Calculated properties

Crystal	Case	Functional	Remark	Core-level Ru 3d5/2 binding energy (from the Fermi level, calibrated to one measured line) [eV]	Core-level Ru 3d5/2 binding-energy shift (relative to the substrate's own line) [eV]
0.25 ML O(hcp)/Ru(0001)-(2×2)	surface Ru atom (bonded to H and 9 Ru, and to C and Mo of the adsorbate; 1.1 Å below the adsorbate-free surface's top heavy atom) beside intact adsorbed Mo(C6H6)2, coverage 0.99 per nm²	RPBE ΔSCF on r2SCAN+rVV10 geometries	its lab check passed, but had no case like this; partly dissociated, with a bond stretched by over 18%; at best metastable, as a reacted form is lower; a bond of the surface opens	279.74	-0.25